Relaxed structures from a DFT study of atomic I adsorbed on Ru(0001) precovered with 11.8 F per nm²

They can include metastable forms and reference structures, such as a clean host or a free molecule. Learned potentials proposed many of the starting structures, and made any amorphous part.

A slab (F12IRu64), relaxed in rev-vdW-DF2 with the first 32 atoms held:
77
Lattice="10.8425 0 0 -5.4212 9.3898 0 0 0 22.5" pbc="T T F"
Ru 0 1.565 6
Ru 2.711 1.565 6
Ru 5.421 1.565 6
Ru 8.132 1.565 6
Ru -1.355 3.912 6
Ru 1.355 3.912 6
Ru 4.066 3.912 6
Ru 6.777 3.912 6
Ru -2.711 6.26 6
Ru 0 6.26 6
Ru 2.711 6.26 6
Ru 5.421 6.26 6
Ru -4.066 8.607 6
Ru -1.355 8.607 6
Ru 1.355 8.607 6
Ru 4.066 8.607 6
Ru 1.355 0.783 8.138
Ru 4.066 0.783 8.138
Ru 6.777 0.783 8.138
Ru 9.487 0.783 8.138
Ru 0 3.13 8.138
Ru 2.711 3.13 8.138
Ru 5.421 3.13 8.138
Ru 8.132 3.13 8.138
Ru -1.355 5.477 8.138
Ru 1.355 5.477 8.138
Ru 4.066 5.477 8.138
Ru 6.777 5.477 8.138
Ru -2.711 7.825 8.138
Ru 0 7.825 8.138
Ru 2.711 7.825 8.138
Ru 5.421 7.825 8.138
Ru 2.703 1.574 10.247
Ru 5.435 1.575 10.246
Ru -0.001 1.572 10.27
Ru 8.133 1.572 10.268
Ru -1.353 3.906 10.292
Ru 1.357 3.915 10.299
Ru 4.069 3.915 10.262
Ru 6.777 3.914 10.302
Ru -2.722 6.255 10.269
Ru 0.018 6.254 10.27
Ru 2.71 6.258 10.274
Ru 5.423 6.257 10.271
Ru -4.075 8.606 10.257
Ru -1.353 8.607 10.255
Ru 1.368 8.605 10.256
Ru 4.066 8.617 10.316
Ru 1.357 0.778 12.32
Ru 4.065 0.769 12.266
Ru 6.771 0.772 12.319
Ru 9.479 0.93 12.329
Ru 2.74 3.084 12.321
Ru 5.39 3.082 12.325
Ru -1.353 5.544 12.317
Ru 4.064 5.451 12.332
Ru 2.618 7.76 12.339
Ru 5.516 7.751 12.343
Ru -2.69 7.872 12.293
Ru -0.017 7.869 12.295
Ru 0.011 3.142 12.367
Ru 8.154 3.121 12.387
Ru 1.354 5.52 12.411
Ru 6.772 5.541 12.402
F 4.085 8.653 13.697
F 7.401 4.275 13.921
F 9.451 2.291 13.968
F 0.705 4.284 13.952
F 1.666 6.923 14.013
F 6.454 6.914 14.021
F 1.121 0.733 14.219
F 6.999 0.718 14.22
F 5.337 2.944 14.205
F 2.785 2.958 14.203
F 4.063 5.538 14.218
F -1.371 5.661 14.222
I -1.359 8.751 14.538

A slab (F12IRu64), relaxed in rev-vdW-DF2 with the first 32 atoms held:
77
Lattice="10.8425 0 0 -5.4212 9.3898 0 0 0 22.5" pbc="T T F"
Ru 0 1.565 6
Ru 2.711 1.565 6
Ru 5.421 1.565 6
Ru 8.132 1.565 6
Ru -1.355 3.912 6
Ru 1.355 3.912 6
Ru 4.066 3.912 6
Ru 6.777 3.912 6
Ru -2.711 6.26 6
Ru 0 6.26 6
Ru 2.711 6.26 6
Ru 5.421 6.26 6
Ru -4.066 8.607 6
Ru -1.355 8.607 6
Ru 1.355 8.607 6
Ru 4.066 8.607 6
Ru 1.355 0.783 8.138
Ru 4.066 0.783 8.138
Ru 6.777 0.783 8.138
Ru 9.487 0.783 8.138
Ru 0 3.13 8.138
Ru 2.711 3.13 8.138
Ru 5.421 3.13 8.138
Ru 8.132 3.13 8.138
Ru -1.355 5.477 8.138
Ru 1.355 5.477 8.138
Ru 4.066 5.477 8.138
Ru 6.777 5.477 8.138
Ru -2.711 7.825 8.138
Ru 0 7.825 8.138
Ru 2.711 7.825 8.138
Ru 5.421 7.825 8.138
Ru 0.006 1.564 10.288
Ru 2.706 1.569 10.291
Ru 5.415 1.565 10.286
Ru 8.126 1.562 10.261
Ru -1.352 3.916 10.287
Ru 1.356 3.912 10.305
Ru 4.062 3.913 10.305
Ru 6.769 3.921 10.288
Ru -2.718 6.249 10.26
Ru 0.003 6.252 10.285
Ru 2.71 6.256 10.305
Ru 5.412 6.254 10.303
Ru -4.077 8.602 10.264
Ru -1.351 8.608 10.272
Ru 1.354 8.602 10.284
Ru 4.068 8.594 10.29
Ru 6.782 0.788 12.324
Ru 9.451 0.794 12.309
Ru -0.035 3.112 12.329
Ru 5.441 3.104 12.327
Ru 8.12 3.098 12.309
Ru 1.33 5.49 12.35
Ru -2.701 7.823 12.273
Ru -0.024 7.833 12.349
Ru 2.696 7.858 12.335
Ru 1.324 0.741 12.357
Ru 4.066 0.755 12.35
Ru 2.707 3.108 12.356
Ru -1.406 5.468 12.364
Ru 4.071 5.475 12.362
Ru 6.822 5.474 12.371
Ru 5.449 7.865 12.372
F 8.126 0.01 13.937
F 1.403 2.229 13.922
F -1.339 2.338 13.927
F 4.097 2.307 13.935
F 6.793 2.346 13.938
F 2.713 4.685 13.918
F -0.082 4.78 13.924
F 5.508 4.789 13.921
F 1.337 7.07 13.934
F 4.172 7.078 13.911
F -2.712 5.411 14.047
F -4.8 9.022 14.044
I -1.511 8.515 14.602

A slab (F12IRu64), relaxed in rev-vdW-DF2 with the first 32 atoms held:
77
Lattice="10.8425 0 0 -5.4212 9.3898 0 0 0 22.5" pbc="T T F"
Ru 0 1.565 6
Ru 2.711 1.565 6
Ru 5.421 1.565 6
Ru 8.132 1.565 6
Ru -1.355 3.912 6
Ru 1.355 3.912 6
Ru 4.066 3.912 6
Ru 6.777 3.912 6
Ru -2.711 6.26 6
Ru 0 6.26 6
Ru 2.711 6.26 6
Ru 5.421 6.26 6
Ru -4.066 8.607 6
Ru -1.355 8.607 6
Ru 1.355 8.607 6
Ru 4.066 8.607 6
Ru 1.355 0.783 8.138
Ru 4.066 0.783 8.138
Ru 6.777 0.783 8.138
Ru 9.487 0.783 8.138
Ru 0 3.13 8.138
Ru 2.711 3.13 8.138
Ru 5.421 3.13 8.138
Ru 8.132 3.13 8.138
Ru -1.355 5.477 8.138
Ru 1.355 5.477 8.138
Ru 4.066 5.477 8.138
Ru 6.777 5.477 8.138
Ru -2.711 7.825 8.138
Ru 0 7.825 8.138
Ru 2.711 7.825 8.138
Ru 5.421 7.825 8.138
Ru -0.001 1.569 10.271
Ru 2.72 1.559 10.27
Ru 5.416 1.575 10.259
Ru 8.132 1.57 10.269
Ru -1.355 3.907 10.268
Ru 1.354 3.915 10.281
Ru 4.067 3.913 10.266
Ru 6.779 3.925 10.305
Ru -2.72 6.263 10.256
Ru 0.013 6.251 10.27
Ru 2.701 6.26 10.266
Ru 5.415 6.265 10.266
Ru -4.08 8.614 10.257
Ru -1.357 8.618 10.28
Ru 1.357 8.602 10.259
Ru 4.064 8.617 10.311
Ru 6.788 0.74 12.308
Ru 1.348 0.788 12.331
Ru 9.48 0.907 12.34
Ru 2.708 3.121 12.311
Ru 5.354 3.073 12.346
Ru 0.011 3.174 12.311
Ru -1.408 5.504 12.309
Ru 4.049 5.457 12.32
Ru 6.743 5.594 12.343
Ru -0.027 7.834 12.303
Ru 2.613 7.755 12.332
Ru -2.711 7.856 12.277
Ru 4.097 0.806 12.392
Ru 8.21 3.066 12.354
Ru 1.328 5.491 12.423
Ru 5.5 7.76 12.355
F 6.837 3.947 13.731
F 4.112 8.638 13.718
F 4.842 2.084 14.04
F 9.278 2.242 13.996
F 0.519 4.349 13.974
F 1.704 6.875 14.017
F 6.409 6.867 14.025
F 7.033 0.613 14.202
F 1.145 0.758 14.232
F 2.624 3.124 14.194
F -1.77 5.442 14.201
F 4.1 5.464 14.211
I -1.415 8.487 14.557
